DFT results

At the N12 level, the (11-20) surface of BiSF (space group P63mc) (6.0 Å film) shows an E_vac − E_VBM of 5.5 eV.
At the HSE06 level, the (010) surface of Y5S6 (space group C2/m) (17.3 Å film) shows a density of states N(E) averaged over approximately E_F ± 0.2 eV of 0.331 states/eV per atom.
At the r2SCAN level, a neutral Co antisite on the Si site in Y3CoAl3Si2 (space group #157) (27 atoms/cell) shows a density of states N(E) averaged over approximately E_F ± 0.4 eV of 0.392 states/eV per atom.
At the r2SCAN level, the (100) surface of marcasite FeS2 (space group Pnnm) (8.8 Å film) shows a surface formation energy of 2.0 J/m2.
According to HSE06, Rh2NiIn3 (space group P-3m1) has a density of states N(E) averaged over approximately E_F ± 0.4 eV of 0.405 states/eV per atom.
According to r2SCAN, the (111) surface of MnSb2 (space group Pa-3) (11.2 Å film) has a density of states N(E) averaged over approximately E_F ± 0.4 eV of 0.400 states/eV per atom, a spin polarization near the Fermi level of 6.52 % and a largest atomic spin magnetic moment of 4.030 μB.
At the PBEsol level, a substitutional W impurity at the Nb site (site 1 of 2) in ZrNb2VN4 (space group #25) (1 out of 8) shows a density of states N(E) averaged over approximately E_F ± 0.4 eV of 0.387 states/eV per atom.
At the MACE-MPA-0 (machine-learned potential) level, Ca2Co3O5 (space group #65) shows a maximum phonon frequency at Γ (simulation cell) of 449.7 cm^-1.
At the PBEsol level, a film, in (110) orientation, of SrMnZrN3 (thickness ≈ 9 Å, indices referred to the ordered cell, Ca substituted for the outermost Sr) shows a CBM depth below vacuum of 3.2 eV.
At the r2SCAN level, Ga substituting for Pt in Sr2TiPtO6 (space group I4/m) (1 in 4) shows a substitutional energy of -3.1 eV.
According to HSE06, the (110) face of SrTl (space group #221) (14.2 Å thick) (remark: doubtful: it includes the strain energy of another functional's geometry) has a surface formation energy of 0.5 J/m2.
According to HSE06, the (11-20) face of KLi2LuSb2 (space group #164) (4.6 Å thick) has a CBM depth below vacuum of 2.5 eV.
According to HSE06, the (001) face of La2Ni3Si2 (space group #12) (5.9 Å thick) (remark: doubtful: it includes the strain energy of another functional's geometry) has a surface formation energy of 1.3 J/m2.
According to r2SCAN, the (010) face of Co6Ga5Ge (space group #65) (18.1 Å thick) (remark: doubtful) has a surface formation energy of 1.5 J/m2.
At the HSEsol level, a neutral Hf-site vacancy (8-fold site) in a sheet of Hf3Se2 (20 atoms/cell) shows a calculated HOMO-LUMO energy gap ΔE_HL of 0.000 eV.
According to HSE06, Hf15B3C2N10 (space group #12) (near pair) (remark: doubtful: it includes the strain energy of another functional's geometry) has an energy change ΔE on forming the pair from isolated defects of 0.094 eV.